L12 trinickel aluminide, rhodium on the aluminum site (RhAl), on 1 of 8 sublattice sites
functional: r2SCAN+rVV10
density of states within about 0.4 eV of the Fermi level: 0.679 states/eV per atom
spin polarisation near the Fermi level: -51.89 %
net spin moment of the cell: 10.64 μB
largest spin moment on one atom: 1.165 μB

L12 Fe3Pd
functional: PBEsol
density of states within about 0.4 eV of the Fermi level: 1.156 states/eV per atom
spin polarisation near the Fermi level: -47.79 %
largest spin moment on one atom: 2.641 μB
magnetocrystalline anisotropy (positive for an easy axis): 0.000 meV/atom
magnetocrystalline anisotropy per volume (positive for an easy axis): 0.000 MJ/m³
orbital moment of the most magnetic element: 0.064 μB

tetragonal ScHfZrZn3 [I4/mmm, tetragonal]
functional: HSE06
density of states within about 0.4 eV of the Fermi level: 0.483 states/eV per atom
energy of mixing from ScZr2Zn3 and ScHf2Zn3 in the P4/mmm structure: -0.417 meV/atom

orthorhombic LaPdSi [Fdd2, orthorhombic]
functional: AM05
density of states within about 0.4 eV of the Fermi level: 0.671 states/eV per atom

TiNb2Ga4 [I4/mmm], neutral Ga vacancy, 28-atom cell
functional: HSE06
density of states within about 0.4 eV of the Fermi level: 0.375 states/eV per atom

rhombohedral Ta3WC3 [R3m, rhombohedral], neutral tungsten interstitial (W_i), periodic cell with 28 atoms
functional: HISS
density of states within about 0.4 eV of the Fermi level: 0.297 states/eV per atom

tetragonal FePt2Ni [P4/mmm, tetragonal], cobalt on the iron site (CoFe), 12.5% Co doping
functional: PBEsol
density of states within about 0.4 eV of the Fermi level: 0.990 states/eV per atom
spin polarisation near the Fermi level: -49.56 %
net spin moment of the cell: 36.2 μB
largest spin moment on one atom: 3.166 μB

CsCl-type MnPd, silicon on the palladium site (SiPd), on 1 of 16 sublattice sites
functional: PBEsol
density of states within about 0.4 eV of the Fermi level: 0.648 states/eV per atom
net spin moment of the cell: 0.000 μB
largest spin moment on one atom: 3.821 μB

HfMoSi [P31m], Nb substituting for Mo, 1 in 9
functional: HSE06
density of states within about 0.4 eV of the Fermi level: 0.610 states/eV per atom

GeSi3C3Sn [Pm], Bi substituting for Sn, 1 in 4
functional: PBEsol+D3(BJ)
density of states within about 0.4 eV of the Fermi level: 0.093 states/eV per atom

tetragonal Pt6PdSn [P4/mmm, tetragonal], neutral tin on the platinum site (SnPt) (next to 4 Pd and 8 Pt), periodic cell with 32 atoms
functional: r2SCAN
density of states within about 0.4 eV of the Fermi level: 0.837 states/eV per atom

CoCuAl4 [P3m1], neutral Cu-on-Al antisite (next to 6 Al, 3 Co and 3 Cu), 24-atom cell
functional: PBEsol
density of states within about 0.4 eV of the Fermi level: 0.490 states/eV per atom
spin polarisation near the Fermi level: -16.22 %
largest spin moment on one atom: 0.751 μB

hexagonal MgAg3Zn3 [P6_3/m, hexagonal]
functional: r2SCAN
density of states within about 0.4 eV of the Fermi level: 0.248 states/eV per atom

rhombohedral Pd3NiSe6 [R3, rhombohedral], neutral palladium vacancy (VPd) (site 3 of 3), periodic cell with 30 atoms
functional: PBEsol
density of states within about 0.4 eV of the Fermi level: 0.547 states/eV per atom

monoclinic Sc4AsSbBi2 [P2/m, monoclinic]
functional: HSE06
density of states within about 0.4 eV of the Fermi level: 0.142 states/eV per atom

triclinic V2MoSe6 [P-1, triclinic]
functional: SOGGA
density of states within about 0.4 eV of the Fermi level: 0.462 states/eV per atom